Crystal; Space group; System; Method; Remark; Result
NbRuP; F-43m; -; PET-OMat-S+D3(BJ) (machine-learned potential); -; bulk modulus 210 GPa
monoclinic W2VC2Si; #8; -; GGA-PBEsol; -; bulk modulus 234 GPa
cubic MnIn; #221; -; GGA-PBEsol; not the ground state; total magnetic moment per atom 0.00 Bohr magnetons per atom
hexagonal Zr3Pt2NiGa3; #189; -; HSEsol+SOC; -; theoretical electronic band gap 0.00 eV
orthorhombic Y2TiIn2; #71; with the lattice vectors of Y2ScIn2; GGA-PBEsol; -; "DOS near EF (about ±0.2 eV) 0.976 states/eV per atom; spin polarisation in the vicinity of the Fermi level 20.53 %; highest spin magnetic moment among all atomic sites 1.147 Bohr magnetons; direction-averaged Drude plasma frequency 2.104 eV; direction-averaged ρλ 29.64 10⁻¹⁶ Ω m²"
monoclinic La3SbBiAs; #15; pressurized to 1 GPa; r2SCAN+SOC; -; volume per atom 33.3 Å³/atom
orthorhombic AlGa2NAs2; #44; [100] axis strained uniaxially by +1.5%; SevenNet-l3i5 (machine-learned potential); -; lowest optical phonon frequency at Γ (imaginary shown as negative) 69.18 cm⁻¹
tetragonal SnPbTi2O6; #107; -; r²SCAN; doubtful; effective mass of electrons 1.05 m0